First-principles data

Compound	Functional	Remark	Valence offset (film less substrate) [eV]	Conduction offset (film less substrate) [eV]
tetragonal MgF2(110) covered by SiC(110) (F-43m)	r2SCAN+rVV10 with HSE06 band edges	-	5.64	-1.77
tetragonal CdSnAs2(110) covered by cubic InAs(110)	hybrid DFT (HSE06)	not checked against measurements	-0.06	0.04
F-43m InSb(110) on Fd-3m ZnAl2O4(110)	r2SCAN+rVV10 with HSE06 band edges	-	3.65	-2.30
tetragonal AgInSe2(103) covered by chalcopyrite CuInTe2(103)	r2SCAN+rVV10 with HSE06 band edges	not checked against measurements	0.62	0.57